Calculated properties

DFT (r2SCAN) predicts that PbPtPuO6 (P-31c) has a plutonium 6d occupation number per atom of 1.5, an occupied Pu 6d band center relative to the valence band maximum of -4.95 eV, a plutonium 5f occupation number per atom of 4.9, an occupied Pu 5f band center relative to the valence band maximum of -1.62 eV, an oxygen 2p occupation number per atom of 4.6 and an occupied O 2p band center relative to the valence band maximum of -3.81 eV. DFT (r2SCAN) gives Mg4VPt5 (No. 123) an electric field gradient (EFG) Vzz at vanadium nuclei of 2.70 ×10²¹ V/m², a V-site field-gradient asymmetry parameter of 0.54, a V quadrupolar coupling constant CQ (absolute value) of 3.39 MHz and a highest nuclear quadrupole resonance frequency of vanadium of 0.704 MHz. DFT (r2SCAN) gives Tm4Si2O7S3 (No. 141) a sulfur 3p occupation number per atom of 4.8 and an occupied S 3p band center relative to the valence band maximum of -1.77 eV. DFT (r2SCAN) predicts that ErFe6Sn6 (Cmcm) has a net non-4f magnetic moment of 0.00 μB per formula unit. DFT (r2SCAN) predicts that LiZn(SO4)F (No. 62) has a bulk modulus K of 84 GPa. DFT (r2SCAN) gives LiCe5S8 (No. 82) an atomic volume of 22.9 Å³/atom. r2SCAN+U predicts that Cs3U2SCl10 (I4/mmm) has a depth of the opposite-spin VBM below the overall VBM of 1.24 eV and a conduction band edge splitting ΔEc between spin channels of 1.00 eV. DFT (r2SCAN) predicts that Sc4Pb2N (No. 139) has a volume-specific absorption cross-section σ_abs/V of a small sphere in H₂O (400–700 nm) of 15 μm²/μm³ and a volume-specific absorption cross-section σ_abs/V of a small sphere in H₂O (700–1350 nm) of 4.5 μm²/μm³.